crystal, space group, functional, formation energy [eV per atom]
K2TlScF6, F-43m, r2SCAN0, -3.4
monoclinic CrWCl6, Cm, r²SCAN, -1.2